Calculated properties

Within r²SCAN, a neutral Se vacancy (site 2 of 5) in a sheet of NbMo4SSe9 (30-atom cell, from the pure elements) is found to have a formation energy of 2.8 eV. Within PET-OMat-S (machine-learned potential), a neutral Y-on-Mg antisite (next to 4 Mg and 4 Y) in Mg2YAu (space group F-43m) (32-atom cell, from the pure elements) is found to have a formation energy of 0.9 eV. Within optB88-vdW, a neutral zinc-on-titanium antisite in Ti<sub>4</sub>Pd<sub>4</sub>Zn (space group I4/mmm, #139) (27-atom cell, from the pure elements) (remark: doubtful: it includes the strain energy of another functional's geometry) is found to have a formation energy of 0.0 eV. Within LDA, neutral interstitial oxygen in CdO (space group Fm-3m, #225) (32-atom cell, O-rich) (remark: doubtful: it includes the strain energy of another functional's geometry) is found to have a formation energy of 0.7 eV. Within r²SCAN+rVV10, a neutral Mn-on-Pd antisite (site 5 of 5) in Mn3Pd12Sb (space group P4/mmm) (32-atom cell, from the pure elements) (remark: doubtful: it includes the strain energy of another functional's geometry) is found to have a formation energy of -0.4 eV. Within r²SCAN, neutral lithium in an interstitial position in MgCdHg<sub>2</sub>Se<sub>4</sub> (space group P3m1, #156) (32-atom cell, from the pure elements) is found to have a formation energy of -0.7 eV. Within MS1, a neutral silver-site vacancy in Rb<sub>5</sub>AgSb<sub>2</sub> (space group R-3m, #166) (32-atom cell, from the pure elements) (remark: doubtful: it includes the strain energy of another functional's geometry) is found to have a formation energy of 1.2 eV. Within r²SCAN, a neutral lead-site vacancy in PbNbO<sub>3</sub> (space group Pm-3m, #221) (40-atom cell, from the pure elements) is found to have a formation energy of -1.9 eV.